DFT results

| compound | symmetry | case | method | remark | result |
|---|---|---|---|---|---|
| intermetallic Ag8Al3 (100) | C2/m, monoclinic | 8.8 Å slab | DFT (PBEsol) | - | density of states within about 0.2 eV of the Fermi level 0.347 states/eV per atom |
| calcium nickel silicide CaNi4Si6 | I-42m, tetragonal | (001)-oriented surface, 4.2 Å slab | DFT (r2SCAN) | doubtful | density of states within about 0.2 eV of the Fermi level 0.418 states/eV per atom |
| intermetallic MnCu2Zn6 (010) | C2/m, monoclinic | 5.7 Å slab | DFT (PBEsol) | not the ground state | work function 4.3 eV |
| Fe2AlCd11 | Cm | - | DFT (r2SCAN) | - | volume 20 Å³ per atom |
| Heusler TiPd2Al | Fm-3m | (110) surface, 10.9 Å film | r2SCAN+SOC | doubtful: it includes the strain energy of another functional's geometry | surface energy 1.6 J/m² |
| alpha-ruthenium(III) iodide | R-3, rhombohedral | two-dimensional (2D) nanosheet, 1L nanosheet | r2SCAN+rVV10+SOC | - | ionization potential 5.4 eV |
| BaIrO3 | P63mc | (10-10) surface, 4.9 Å film | hybrid DFT (HSE06) | - | density of states within about 0.2 eV of the Fermi level 0.283 states/eV per atom |
| SrAg2GeS3Se | P1 | Te substituting for S (site 3 of 3), 1 in 12 | hybrid DFT (HSE06) | doubtful: it includes the strain energy of another functional's geometry | substitution energy 0.8 eV |
| intermetallic Sc2Hf2Zr | R-3m, rhombohedral | neutral Hf_i, supercell size: 35 atoms, reference: pure elements | vdW-DF2 | doubtful: it includes the strain energy of another functional's geometry | formation energy 3.0 eV |
| Cd3Hg2S4Se | F222 | Al substituting for Cd (site 2 of 2), 1 in 9 | DFT (PBEsol) | - | theoretical gap between filled and empty levels 0.000 eV |
| intermetallic ScPdSn | P-62c, hexagonal | - | hybrid DFT (HSE06) | doubtful | density of states within about 0.4 eV of the Fermi level 0.326 states/eV per atom |
| intermetallic Pu2Zn3Pd | R-3m, rhombohedral | - | DFT (r2SCAN) | not the ground state; doubtful: it includes the strain energy of another functional's geometry | energy of mixing from PuZn2 and PuPd2 in the Fd-3m structure -32.14 meV/atom |
| intermetallic SrCa3Ag8 | C2, monoclinic | - | PET-OMAD-S (machine-learned potential) | - | transverse speed of sound in a polycrystal 1.725 km/s; elastic Debye temperature 203.2 K |
| RbCO2 (010) | Pbam, orthorhombic | 5.6 Å slab | TASK | - | theoretical band gap 0.0 eV |
| tin zinc sulfide SnZnS2 | P63mc, hexagonal | two-dimensional (2D) nanosheet, 4-layer-thick film | HISS | - | theoretical band gap 0.0 eV |
| hafnium zirconium nitride Hf2Zr3N5 | I4/mmm, tetragonal | - | DFT (PBEsol) | - | formation energy -1.9 eV per atom |
| chromium hafnium arsenide CrHfAs2 | P-3m1, trigonal | Ta_Hf, 1 out of 8 | DFT (r2SCAN) | - | density of states within about 0.4 eV of the Fermi level 0.406 states/eV per atom; net spin moment of the cell 0.012 μB; largest spin moment on one atom 3.169 μB |
| Ba2SiO4 (barium orthosilicate) | P21/m, monoclinic | Ge_Si, 1 out of 8 | hybrid DFT (HSE06) | - | lattice constant a 5.858 Å; lattice constant b 5.744 Å; lattice constant c 7.789 Å; mean distance from the doped site to its 4 nearest neighbours 1.755 Å; change in volume per atom 0.576 % |
| CuSO4 (copper sulfate) | P21/m, monoclinic | - | r2SCAN+D4 | not the ground state; doubtful | hole mass (harmonic mean over directions) 2.962 m_e |
| AgCu2PS4 | Pmn21, orthorhombic | Pd_Cu, Pd doping level: 25% | PBEsol+DMFT | - | largest lasting moment of a d shell in the paramagnet 0.106 μB; largest instantaneous moment of a d shell 0.572 μB |
| intermetallic Mn2Fe5Ni3 | P2/m, monoclinic | neutral V_Ni (next to 8 Fe and 4 Ni), 40-atom supercell | DFT (PBEsol) | doubtful | density of states within about 0.4 eV of the Fermi level 1.139 states/eV per atom; spin polarisation near the Fermi level -8.38 %; net spin moment of the cell 35.09 μB; largest spin moment on one atom 2.529 μB |
| Zr2RuZn3 | R-3m | neutral Zn vacancy, 24-atom cell, from the pure elements | DFT (r2SCAN) | - | formation energy 2.1 eV |
| titanium nickel silicide TiNi2Si6 | P-3m1, trigonal | - | DFT (PBEsol) | - | bulk modulus 147 GPa |
| intermetallic Ag8Cu (001) | P-1, triclinic | 12.2 Å slab | hybrid DFT (HSE06) | doubtful: it includes the strain energy of another functional's geometry | surface energy 0.9 J/m² |